First-principles data

Q: What does r2SCAN give for a Ga dangling bond (backed by three N) with added F near the interface of Al2SiO5 on GaN(0001) (interface 1 (Al2SiO5 on Ga-polar GaN(0001)), 0.8 Å into the GaN) (remark: one site in one model; the site was built around H, so may be tight; a lower structure may be missing; the passivant also bonds to other atoms; not checked against measurements)?
A: The binding energy (positive if bound) relative to interstitial F 5.1 Å into the GaN (Fermi level at the VBM of GaN) is 2.63 eV, the binding energy (positive if bound) relative to interstitial F 5.1 Å into the GaN (Fermi level at mid-gap of GaN) is 3.60 eV and the binding energy (positive if bound) relative to interstitial F 5.1 Å into the GaN (Fermi level at the CBM of GaN) is 3.47 eV.